First-principles data

[HSE03] Ba6N2BiSb [P-6m2] (remark: doubtful: it includes the strain energy of another functional's geometry): energy of mixing from Ba3NSb and Ba3NBi in the P63/mmc structure = 0.901 meV/atom